With r²SCAN+rVV10, we obtain for RuO4 adsorbed on a full inhibitor layer of acetic acid (bound by AcOH + OH* → C2H3O2* + H2O; 0.7 per nm²) on methylated amorphous SiO2 as a model for SiOCH, with 2.8 Si–CH3 nm⁻² and 1.4 OH nm⁻² (1.45 nm² cell) (remark: not checked against measurements; one patch of a glass that a learned potential made; the slab may have a lower form) a molecular adsorption energy (negative if bound) of -0.61 eV.